DFT (PBE) run on V9FeC6 in I4/m finished: energy of formation = -0.33 eV/atom
DFT-LDA run on ordered Zr0.5Ti0.5Si2 in Pmmn finished: theoretical band gap = 0.00 eV